Computed values

| Compound | Space group | System | Theory | Result |
|---|---|---|---|---|
| La7Rh6 (12-30) surface | P63/m | - | DFT (r2SCAN) | surface energy σ 0.93 J/m^2 |
| Tl3Lu3WO12 | R3 | neutral O vacancy | DFT (r2SCAN) | M_tot(with vacancy) − M_tot(pristine) 0.00 μ_B |
| Sr2SbAs3O12 | C2/m | - | hybrid DFT (HSE06) | net spin moment 0.00 μB per atom |
| O5Sn2Zn | Cmcm | - | DFT (r2SCAN) | bulk modulus B 160 GPa |
| Cd4Te3S | I-42m | - | DFT (r2SCAN) | atomic volume 32.5 Å3/atom |
| Ba6CaLa6LiNiO36W6 | P1 | bands: r2scan, kelvin: 600 | r2SCAN+DMFT on the frontier bands at 600 K | z component of the instantaneous local moment in frontier-band DMFT 1 μ_B |
| C6Cs | P6/mmm | - | DFT (r2SCAN) | formation energy -0.07 eV atom⁻¹ |
| elpasolite Cs2F6LaNa | - | - | hybrid DFT (HSE06) | calculated energy band gap 8.77 eV |
| BaCuGa | C2/m | - | DFT (r2SCAN) | atomic volume 26.8 Å3/atom |
| N2Si2Th | P-3m1 | - | r2SCAN+D4 | crystallographic density D_x 6.34 g/cm3; energy above the convex hull of competing phases 136 meV atom⁻¹ |
| B7ClCu16In8PbSe31 | P1 | - | r2SCANh | crystallographic density D_x 5.77 g/cm3; energy above the convex hull of competing phases 52 meV atom⁻¹ |
| InGa3O3N2 | P63/mmc | - | hybrid DFT (HSE06) | atomic volume 11.5 Å3/atom |